tantalum hafnium vanadium carbide (TaHf2VC2) [Cm, monoclinic], on the lattice of TaNb2VC2 by r²SCAN => electronic density of states near the Fermi level (within about 0.2 eV) 0.814 states/eV per atom